| crystal | space group | system | theory | remark | result |
|---|---|---|---|---|---|
| bare monoclinic ZrO2(-111) | - | etch step *OH + *OH → *O + H2O(g) (H2O forming from OH and a neighbouring OH; once the site has reacted with 2 HF), 1.33 nm² cell | ωB97M-V//r2SCAN+rVV10 | not checked against measurements; a better way to the gas may need less; the initial surface may have a lower form | overall activation energy with desorption included, taken as the largest climb from any state to a later one 2.95 eV |
| P42/nmc HfO2 containing 6.25 cation% Al, 6.25 cation% Gd and compensating vacancies on 3.12% of O sites | - | fully relaxed, single Hf28Al2Gd2O62 SQS | r2SCAN+rVV10 | not checked against measurements; the tetragonal cell is distorted, and is tetragonal only on average; 4f levels left out | calculated electronic band gap (counting any defect levels) 4.75 eV |
| [Ti(SO4)(H2O)5]+ in water | - | octahedral, doublet, ligand bound by 1 sulfuryl O; ligand, in any protonation state: sulfate | ωB97M-V/SMD//B3LYP-D4 with no outer waters | - | IAO net charge q(Ti) 1.46 e; intrinsic atomic orbital (IAO) charge of the SO4 ligand -1.37 e; average intrinsic atomic orbital (IAO) charge per coordinated water molecule 0.18 e; most positive IAO partial charge among the hydrogen atoms 0.452 e; atomic spin population of titanium 0.99 |
| A-La2O3 | - | H_i-Si_La complex, charge 0, Cs symmetry, local vibrational mode: the 6th highest of 7 | r²SCAN | - | fractional contribution to the kinetic energy of the mode from one oxygen atom located 1.68 Å from the defect silicon 0.40; fractional contribution of the defect's hydrogen atom to the kinetic energy of the mode 0.32; fractional contribution of the defect's silicon atom to the kinetic energy of the mode 0.16; fractional contribution to the kinetic energy of the mode from one oxygen atom located 1.65 Å from the defect silicon 0.06; angle between the c axis and the displacement of the defect H atom 55 ° |
| Rh(C2H4) adsorbed on the Rh(100) surface | - | - | rev-vdW-DF2 | - | net atoms-in-molecules (AIM) charge of the adsorbate 0.08 e; work function change upon adsorption at one adsorbate per 1.16 nm² -0.52 eV; upper end of the adsorbate's harmonic vibrational spectrum 3108 cm⁻¹ |
| pristine β-Ga2O3(010) | - | F atom (in F4Mo; bonded to Mo; F-Mo 1.83 Å) of reacted MoF6 (split into F4Mo (on Ga and O) and 2 × F (on Ga)), surface coverage 0.73 nm⁻² | r2SCAN on r2SCAN+rVV10 geometries | the surface is metastable, as it has a lower form; other products may be lower | atoms-in-molecules (AIM) charge on F in the ground state -0.53 e |
| orthorhombic IrSi | Pnma | Cd_Ir | PBEsol on r2SCAN geometries | not checked against measurements | solution energy of Cd relative to bulk Cd and bulk Ir 1.78 eV |
| SiO2(101) (α-cristobalite, 4.9 single silanols/nm²) | - | band of the scissor of CH2 bonded to two C (one mode per cell) at the reacting site after the step O-H* + SiMe3(NC4H8) → O-SiMe2(NC4H8)* + CH4, 1.6 nm² surface cell | GGA-PBEsol | not checked against measurements; the product may have lower forms; rough, from few k-points | infrared intensity per cell, sum of the two in-plane polarizations 1.0 km/mol |
| the first intermediate in the aqueous cleavage of the Si-Ge bond of SiH-Ge at a corner of a ten-atom cage cut from silicon and capped with H, as on a (111) face, with Si elsewhere (a cluster model of SiGe) by water | - | 3 further explicit waters, in pure water, associative path; at this point: adduct | B3LYP-D4/C-PCM | - | distance between the central Si and the leaving Ge 2.926 Å; Si–O bond distance (new bond) 1.785 Å; entering group–reaction centre–leaving group bond angle 176 ° |
| ZnSe | - | V_Se-N_Se complex, charge -1, atom: N with 4 Zn at 1.91 to 1.98 Å, part of the defect | r²SCAN | - | QTAIM atomic charge of N in the ground state -1.44 e |
| Si on Ga's site with added H near the interface of Al2O3 on GaN(0001) | - | 0.9 Å into the GaN from interface 1, the Ga face, (0001), of GaN against Al2O3 | r²SCAN | one site in one model; the passivant doesn't stay bonded at the defect; this method missed its lab check | O–H bond length in charge state +2 0.979 Å; harmonic ν(O-H) at charge state +2 3531 cm⁻¹; anharmonic O-H stretch LVM frequency, charge state +2 3325 cm⁻¹; harmonic O–²H stretching frequency, charge state +2 2571 cm⁻¹; anharmonic ν(O-D), q = +2 2462 cm⁻¹ |
| AlSb (F-43m) with O on 6.25% of the Sb sites (1.1×10²¹ cm⁻³) | - | periodic array of neutral dopants, at the undoped r2SCAN+rVV10 lattice, site symmetry 3m, no spin-orbit coupling | HSE06 on r2SCAN geometries | not checked against measurements | calculated average energy above E_v of the dopant-induced gap band in the minority-spin channel 1.30 eV; calculated lowest energy of the in-gap impurity band in the minority-spin channel with respect to the valence band edge 0.67 eV; calculated E_top − E_VBM of the minority-spin in-gap impurity band 1.45 eV; degree of filling of the minority-spin dopant band in the forbidden gap 0.0 %; projection of the spin-down (minority) in-gap impurity band onto the O atom 8 %; degree of localisation of the minority-spin in-gap impurity band on the atoms neighbouring O 27 % |
| pristine iridium (111) substrate | - | C atom (bonded to 3 H and N) of intact adsorbed HNEtMe, surface coverage 0.98 nm⁻² | r2SCAN on r2SCAN+rVV10 geometries | - | atoms-in-molecules (AIM) charge on C in the ground state 0.29 e; final-state partial charge on C from Bader analysis, including the charge of the core hole -0.81 e; Bader electron gain ΔN of the adsorbate in response to core ionization (overestimates the transferred charge) 0.39 |
| gas-phase reaction HfCp2Cl2 + cyclo[CH2SiH2CH2SiH2] → Hf(CH2SiH2CH2SiH2(cyclo[CHCHCHCHCH]))CpCl2 | - | second reactant: a molecular model of a carbosilane ring of two Si; surface modeled: a low-k organosilicate | ωB97X-D3(BJ) | - | entropy change of the reaction at 298 K and 1 bar -153.3 J/(mol K); ZPE contribution to the enthalpy of reaction -1.0 kJ mol⁻¹ |
| clean NiAl(110) surface | - | ordered monolayer of the amine C10H6F17N (R-NH2 → RNH2*, R = 1H,1H,2H,2H-perfluorodecyl), coverage 2.47 molecules nm⁻², 2 per surface cell | BEEF-vdW on rev-vdW-DF2 geometries | this kind of calculation missed its lab check; such changes were mostly too negative | work function difference (coated minus uncoated) -1.10 eV |
| β-Si3N4(0001) surface with 6.0 NH2/nm² and 6.0 NH/nm² | - | reaction N-H* + In(acac)3 → N-In(acac)2* + Hacac (first ligand exchange), cell area 1.50 nm² | r2SCAN+rVV10 | - | μ_after − μ_before for the surface in this step (per cell, outward component, without any gaseous product) 0.35 e Å |